Calculated properties

crystal  case  functional  remark  activation energy from the adsorbed reactant [eV]  transition-state energy relative to the separately adsorbed products [eV]  transition-state energy relative to that on the clean surface, both referenced to the gas phase [eV]
H2O(ads) → OH(ads) + H(ads) on Ru(0001) at a CO precoverage of 9.8 nm⁻²  A = 1.02 nm²  optB88-vdW//rev-vdW-DF2  the same calculation in rev-vdW-DF2 missed its lab check on clean surfaces' barriers  1.40  1.38  0.09